DFT results

the reaction (CH3)2NNH2* → N(CH3)2* + NH2* on Ir(111) precovered with 7.8 NH per nm², 1.03 nm² cell by harmonic transition-state theory on r2SCAN+rVV10//rev-vdW-DF2 (remark: the same calculation in rev-vdW-DF2 missed its lab check on clean surfaces' barriers; the layer has a lower arrangement that the search missed; any barrier to entering the layer is left out; may be too fast, as any rise to the separated fragments isn't counted) → decadic logarithm of the reactive sticking coefficient at 300 °C in the absence of blocking by the layer -2.6
reaction Rh(EtCp)(cod)* → Rh(cyclo[CH2CH2CHCHCH2CHCHCH])(EtCp)* + H* on Rh(211) precovered with 7.9 NH per nm², 1.78 nm² cell, cod: 1,5-cyclooctadiene by harmonic transition-state theory on rev-vdW-DF2 (remark: this method missed its lab check on clean surfaces' barriers; any barrier to entering the layer is left out; may be too fast, as any rise to the separated fragments isn't counted) → decadic logarithm of the reactive sticking coefficient at 300 °C in the absence of blocking by the layer -5.3
HCOOH* → CHOH* + O* on Mo(110) precovered with 2.9 (CH₃)₃CN/nm², 1.75 nm² cell by harmonic transition-state theory on optB88-vdW//rev-vdW-DF2 (remark: the same calculation in rev-vdW-DF2 missed its lab check on clean surfaces' barriers; any barrier to entering the layer is left out) → decadic logarithm of the reactive sticking coefficient at 300 °C in the absence of blocking by the layer 0.0
reaction Al(iPr-amd)(CH3)2* → Al(iPr-amd)(CH3)* + CH3* on Al-terminated θ-CuAl2(001), iPr-amd: N,N'-diisopropylacetamidinate by harmonic transition-state theory on optB88-vdW//rev-vdW-DF2 (remark: the same calculation in rev-vdW-DF2 missed its lab check on barriers; the barrier may be too low, as DFT didn't follow the whole path) → log10 γ at 300 °C, γ = reaction probability per gas-surface collision -2.0
reaction Ru(CH2CHCHCH2)(PhEt)* → Ru(CH2CHCHCH2)* + PhEt* on Ru(10-15) precovered with 5.9 CO per nm², 1.69 nm² cell, PhEt: ethylbenzene by harmonic transition-state theory on RPBE//rev-vdW-DF2 (remark: any barrier to entering the layer is left out; the saddle is mainly another motion than the bond's breaking; may be too fast, as any rise to the separated fragments isn't counted) → decadic logarithm of the reactive sticking coefficient at 300 °C in the absence of blocking by the layer -7.9
the reaction Ti(CH3CH(CH3)O)4* → Ti(CH3CH(CH3)O)3* + CH3CH(CH3)O* on Si-terminated C54-TiSi2(111) precovered with 7.7 CH3 per nm², 1.82 nm² cell by harmonic transition-state theory on optB88-vdW//rev-vdW-DF2 (remark: the same calculation in rev-vdW-DF2 missed its lab check on clean surfaces' barriers; the surface itself rearranges; the layer rearranges into a higher form than its reference, and a lower one may exist; a lower path, on which other bonds change too, may exist; may be too fast, as any rise to the separated fragments isn't counted) → decadic logarithm of the reactive sticking coefficient at 300 °C in the absence of blocking by the layer -25.1
SiHCl₃* → SiCl₃* + H* on Br-precovered, Si-terminated tetragonal WSi₂(112) (6.4 Br/nm²), 1.24 nm² cell by harmonic transition-state theory on optB88-vdW//rev-vdW-DF2 (remark: the same calculation in rev-vdW-DF2 missed its lab check on clean surfaces' barriers; the layer has a lower arrangement that the search missed; the barrier may be too high, as the path starts above the reactants' lowest state; the surface itself rearranges; the layer rearranges into a higher form than its reference, and a lower one may exist; may be too fast, as any rise to the separated fragments isn't counted) → decadic logarithm of the reactive sticking coefficient at 300 °C in the absence of blocking by the layer -13.5
the reaction SiH3N(CH3)2* → SiH2N(CH3)2* + H* on Si-terminated CoSi2(111) precovered with 4.0 (Cp) per nm², 1.49 nm² cell by harmonic transition-state theory on r2SCAN+rVV10//rev-vdW-DF2 (remark: the same calculation in rev-vdW-DF2 missed its lab check on clean surfaces' barriers; the layer has a lower arrangement that the search missed; the saddle has no imaginary mode on a rigid slab; the layer rearranges into a higher form than its reference, and a lower one may exist; may be too fast, as any rise to the separated fragments isn't counted) → decadic logarithm of the reactive sticking coefficient at 300 °C in the absence of blocking by the layer -10.8